r2SCAN+rVV10 shifted to the HSE06 gap predicts that NaU2O2Br6 in Immm has a refractive index at 589 nm (along a) of 1.98, a refractive index at 589 nm (along b) of 1.09 and a refractive index at 589 nm (along c) of 2.00. r2SCAN+U shifted to the HSE06 gap predicts that jarosite-type NaV3(SO4)2(OH)6 has a refractive index at 589 nm (across c) of 1.79 and a refractive index at 589 nm (along c) of 1.68. r2SCAN shifted to the HSE06 gap+SOC predicts that Rb2Li4BiSb in Pmm2 has a refractive index at 589 nm (along a) of 3.08, a refractive index at 589 nm (along b) of 3.09 and a refractive index at 589 nm (along c) of 3.22. r2SCAN shifted to the HSE06 gap gives BaLaCuS3 in Pnma a refractive index at 589 nm (along a) of 2.75, a refractive index at 589 nm (along b) of 2.73 and a refractive index at 589 nm (along c) of 2.82. r2SCAN+rVV10 shifted to the HSE06 gap predicts that Ca2SnS4 in Ama2 has a refractive index at 589 nm (along a) of 2.42, a refractive index at 589 nm (along b) of 2.40 and a refractive index at 589 nm (along c) of 2.49. r2SCAN shifted to the HSE06 gap predicts that Pm3MgAlS7 in P63 has a refractive index at 589 nm (across c) of 2.56 and a refractive index at 589 nm (along c) of 2.55. r2SCAN shifted to the HSE06 gap gives Cs2AgCuF6 in I4/mmm a refractive index at 589 nm (across c) of 5.08 and a refractive index at 589 nm (along c) of 4.27. r2SCAN+rVV10 shifted to the HSE06 gap gives MoO2Cl2 in Pmm2 a refractive index at 589 nm (along a) of 2.89, a refractive index at 589 nm (along b) of 3.04 and a refractive index at 589 nm (along c) of 2.04. r2SCAN shifted to the HSE06 gap predicts that Li2SrZrO4 in I-42m has a refractive index at 589 nm (across c) of 1.86 and a refractive index at 589 nm (along c) of 1.89. r2SCAN shifted to the HSE06 gap gives Na2CuPS4 in I-4 a refractive index at 589 nm (across c) of 2.35 and a refractive index at 589 nm (along c) of 2.25. r2SCAN shifted to the HSE06 gap gives Cs2ThF6 in Immm a refractive index at 589 nm (along a) of 1.50, a refractive index at 589 nm (along b) of 1.51 and a refractive index at 589 nm (along c) of 1.51. When Cs2ThF6 (phase not stated) is measured, the refractive index is 1.5 (at 589 nm, least principal value). r2SCAN shifted to the HSE06 gap gives Ca3AgHf3F20 in P63/m a refractive index at 589 nm (across c) of 1.48 and a refractive index at 589 nm (along c) of 2.11. r2SCAN+rVV10 shifted to the HSE06 gap gives C10H24GaN3 in P-1 a refractive index at 589 nm (along b) of 1.63, a refractive index at 589 nm (at 31° from a) of 1.64 and a refractive index at 589 nm (at 51° from c) of 1.65. r2SCAN shifted to the HSE06 gap predicts that BaGa(BO3)F2 in P63/m has a refractive index at 589 nm (across c) of 1.68 and a refractive index at 589 nm (along c) of 1.64. r2SCAN+rVV10 shifted to the HSE06 gap predicts that Cs2CdCl3F in Immm has a refractive index at 589 nm (along a) of 1.66, a refractive index at 589 nm (along b) of 1.71 and a refractive index at 589 nm (along c) of 1.71. r2SCAN+rVV10 shifted to the HSE06 gap gives Sr5Bi2OS in P4/mmm a refractive index at 589 nm (across c) of 3.22 and a refractive index at 589 nm (along c) of 3.39.